Task: estimate the r2SCAN + T-matrix and Boltzmann transport result for interstitial B in diamond-cubic Ge (space group Fd-3m) (charge -1, no free-carrier scattering, 1e20 defects/cm³) (remark: this method missed its lab check on dopants that give free carriers; rough, as its electronic state depends on the k-points).
Answer: lattice thermal conductivity at 200 K 37.6 W/(m K), lattice thermal conductivity at 400 K 23.1 W/(m K) and lattice thermal conductivity at 600 K 17.0 W/(m K)

Task: estimate the r2SCAN + T-matrix and Boltzmann transport result for the point defect Ce_Zn in zincite (zinc monoxide) (defects of charge +2 at 1×10²⁰ cm⁻³, no scattering by free electrons or holes, mean over crystal directions) (remark: this method missed its lab check on dopants that give free carriers; the defect's scattering is probably a little low).
Answer: lattice thermal conductivity at 200 K 29.9 W/(m K), lattice thermal conductivity at 400 K 17.9 W/(m K) and lattice thermal conductivity at 600 K 12.7 W/(m K)

Task: estimate the HSE06 (partly with r2SCAN force constants) + T-matrix and Boltzmann transport result for the point defect Na_B in c-boron monoarsenide (charge state -2, off-site Na (interstitial–vacancy-like), free-carrier scattering neglected, defect concentration 1×10²⁰ cm⁻³) (remark: the same calculation in r2SCAN missed its lab check on dopants that give free carriers; from a small supercell, whose images affect the defect strongly; rough, as a distortion around the defect is nearly unstable).
Answer: lattice thermal conductivity at 200 K 128 W/(m K), lattice thermal conductivity at 400 K 81.7 W/(m K) and lattice thermal conductivity at 600 K 66.3 W/(m K)

Q: What does r2SCAN + T-matrix and Boltzmann transport give for the point defect As_Mg in magnesium monoxide (space group Fm-3m) (uncharged, spin moment 1 μB per defect, 1e20 defects per cm³) (remark: this method missed its lab check; leaves out scattering by the defect's spin or reorientation)?
A: The lattice thermal conductivity at 200 K is 48.7 W/(m K), the lattice thermal conductivity at 400 K is 28.0 W/(m K) and the lattice thermal conductivity at 600 K is 19.1 W/(m K).

Q: What does HSE06 (partly with r2SCAN force constants) + T-matrix and Boltzmann transport give for the point defect C_i in bixbyite diindium trioxide (1E20 defects/cc, defect charge +4, free-carrier scattering off) (remark: the same calculation in r2SCAN missed its lab check on dopants that give free carriers; the defect's scattering is probably a little low)?
A: The lattice thermal conductivity at 200 K is 11.6 W/(m K), the lattice thermal conductivity at 400 K is 6.58 W/(m K) and the lattice thermal conductivity at 600 K is 4.90 W/(m K).

Task: estimate the PBEsol (partly with r2SCAN force constants) + T-matrix and Boltzmann transport result for the point defect Bi_Ga in wurtzite gallium mononitride (defects of charge +2 at 1×10²⁰ cm⁻³, no scattering by free electrons or holes, mean over crystal directions) (remark: the same calculation in r2SCAN missed its lab check on dopants that give free carriers; the defect's scattering is probably a little low; from a small supercell, whose images affect the defect strongly).
Answer: lattice thermal conductivity at 200 K 118 W/(m K), lattice thermal conductivity at 400 K 71.0 W/(m K) and lattice thermal conductivity at 600 K 52.9 W/(m K)

Task: estimate the HSE06 (partly with r2SCAN force constants) + T-matrix and Boltzmann transport result for the point defect S_O in tetragonal rutile tin(IV) oxide (charge state 0, defect concentration 1×10²⁰ cm⁻³, orientational average) (remark: the same calculation in r2SCAN missed its lab check).
Answer: lattice thermal conductivity at 200 K 55.6 W/(m K), lattice thermal conductivity at 400 K 27.6 W/(m K) and lattice thermal conductivity at 600 K 18.4 W/(m K)

Q: What does r2SCAN + T-matrix and Boltzmann transport give for the point defect Re_In in IGZO (space group R3m) (ordered structure, charge state +1, 3 unpaired electrons, phonon-carrier scattering neglected, defect concentration 1×10²⁰ cm⁻³, directionally averaged) (remark: this method missed its lab check on dopants that give free carriers; the defect's scattering is probably a little low; leaves out scattering by the defect's spin or reorientation; the real, disordered material conducts heat much less well)?
A: The lattice thermal conductivity at 200 K is 37.7 W/(m K), the lattice thermal conductivity at 400 K is 16.0 W/(m K) and the lattice thermal conductivity at 600 K is 10.1 W/(m K).

Q: What does PBEsol (partly with r2SCAN force constants) + T-matrix and Boltzmann transport give for the point defect Ru_Si in 4H-carborundum (4H polytype, Si(h) site, q = +1, 1 unpaired electron, no phonon-carrier scattering, defect concentration 1×10²⁰ cm⁻³, directionally averaged) (remark: the same calculation in r2SCAN missed its lab check on dopants that give free carriers; the defect's scattering is probably a little low; leaves out scattering by the defect's spin or reorientation; rough, as its electronic state depends on the k-points; the force constants are rough; sensitive to a small gap between the defect's levels)?
A: The lattice thermal conductivity at 200 K is 240 W/(m K), the lattice thermal conductivity at 400 K is 116 W/(m K) and the lattice thermal conductivity at 600 K is 81.0 W/(m K).

Q: What does PBEsol (partly with r2SCAN force constants) + T-matrix and Boltzmann transport give for interstitial O in AlSb (space group F-43m) (neutral, 1e20 defects/cm³) (remark: the same calculation in r2SCAN missed its lab check; from a small supercell, whose images affect the defect strongly; rough, as an atom is too loosely held to be harmonic)?
A: The lattice thermal conductivity at 200 K is 30.7 W/(m K), the lattice thermal conductivity at 400 K is 17.4 W/(m K) and the lattice thermal conductivity at 600 K is 11.9 W/(m K).

Task: estimate the r2SCAN + T-matrix and Boltzmann transport result for Ta on In's site in wurtzite InN (space group P63mc) (charge +2, no free-carrier scattering, 1e20 defects/cm³, averaged over directions) (remark: this method missed its lab check on dopants that give free carriers; the defect's scattering is probably a little low).
Answer: lattice thermal conductivity at 200 K 103 W/(m K), lattice thermal conductivity at 400 K 53.8 W/(m K) and lattice thermal conductivity at 600 K 36.4 W/(m K)

Q: What does HSE06 (partly with r2SCAN force constants) + T-matrix and Boltzmann transport give for the point defect W_Ga in corundum-type gallium sesquioxide (defects of charge +3 at 1×10²⁰ cm⁻³, no scattering by free electrons or holes, mean over crystal directions) (remark: the same calculation in r2SCAN missed its lab check on dopants that give free carriers; the defect's scattering is probably a little low)?
A: The lattice thermal conductivity at 200 K is 16.7 W/(m K), the lattice thermal conductivity at 400 K is 8.71 W/(m K) and the lattice thermal conductivity at 600 K is 6.10 W/(m K).

Task: estimate the r2SCAN + T-matrix and Boltzmann transport result for the point defect C_i in beta-trisilicon tetranitride (space group P63/m) (defects of charge -2 at 1×10²⁰ cm⁻³, no scattering by free electrons or holes, mean over crystal directions) (remark: this method missed its lab check on dopants that give free carriers; the defect's scattering is probably a little low; this method makes the pure crystal's conductivity far too high).
Answer: lattice thermal conductivity at 200 K 111 W/(m K), lattice thermal conductivity at 400 K 65.8 W/(m K) and lattice thermal conductivity at 600 K 48.3 W/(m K)

Task: estimate the r2SCAN + T-matrix and Boltzmann transport result for interstitial Ru in wurtzite AlN (space group P63mc) (charge +2, no free-carrier scattering, 1e20 defects/cm³, averaged over directions) (remark: this method missed its lab check on dopants that give free carriers; the defect's scattering is probably a little low).
Answer: lattice thermal conductivity at 200 K 160 W/(m K), lattice thermal conductivity at 400 K 95.1 W/(m K) and lattice thermal conductivity at 600 K 71.1 W/(m K)

Task: estimate the r2SCAN + T-matrix and Boltzmann transport result for boron at the zinc position in zinc blende ZnTe (charge state +1, free-carrier scattering neglected, defect concentration 1 × 10²⁰ cm⁻³) (remark: this method missed its lab check on dopants that give free carriers; the defect's scattering is probably a little low).
Answer: lattice thermal conductivity at 200 K 20.6 W/(m K), lattice thermal conductivity at 400 K 10.6 W/(m K) and lattice thermal conductivity at 600 K 6.77 W/(m K)

Task: estimate the PBEsol (partly with r2SCAN force constants) + T-matrix and Boltzmann transport result for interstitial B in diamond cubic Si (space group Fd-3m) (charge -1, no free-carrier scattering, 1e20 defects/cm³) (remark: the same calculation in r2SCAN missed its lab check on dopants that give free carriers; rough, as its electronic state depends on the k-points; sensitive to a small gap between the defect's levels).
Answer: lattice thermal conductivity at 200 K 81.3 W/(m K), lattice thermal conductivity at 400 K 45.8 W/(m K) and lattice thermal conductivity at 600 K 32.8 W/(m K)